Simulation summary

1. a-InGaZnO₄ obtained at a quenching rate of 3 K ps⁻¹, Zn atom (neighbours O at 1.91, 2.09 and 2.09 Å; H at 1.60 Å; nearest metal Ga at 2.82 Å; 1.6 Å from the defect) at an O vacancy holding one H (charge -1; as H on metal; the missing O was bonded to 2 In and 1 Zn; nearest metals In at 1.8 Å, In at 1.8 Å, Zn at 2.0 Å, Ga at 3.0 Å and Ga at 3.4 Å): DFT (r2SCAN) (remark: such values missed their lab check; a learned potential made the glass; metals trap two of the electrons, and in HSE06 such forms are almost never as stable as charge +1) quadrupole coupling C_Q of ⁶⁷Zn 26.7 MHz, field-gradient asymmetry η 0.59